Calculated properties

Crystal, Case, Functional, Remark, Initial-state contribution to the Ga 1s binding energy shift from the average over Ga atoms in the defect-free film [eV], Initial-state Ga 1s core-level binding energy shift relative to the same atom in the defect-free structure [eV]
"InGaZnO4 (amorphous, low density, 5.24 g/cm³)", "Ga atom (bonded to 4 O; 3.71 Å from the defect) at interstitial H (charge -1; as H on metal; nearest metals In at 1.7 Å, Ga at 3.1 Å, Ga at 3.5 Å, Zn at 3.7 Å and Ga at 3.7 Å)", r2SCAN meta-GGA, "not checked against measurements; a learned potential made the glass; usually not the lowest form at this charge; without the cell's charged background, about 0.2 eV higher per unit of positive charge; with the core hole its sign may differ", 0.10, -0.20